Computed values

Ir2Si deposited on 4H-SiC (000-1) was studied in DFT (r2SCAN), where its interfacial energy σ equals 1.15 J m-2.

Within r2SCAN+rVV10 with HSE06 band edges, the BaO (110)/Ru (0001) interface is found to have a Schottky barrier Φn of 0.74 eV.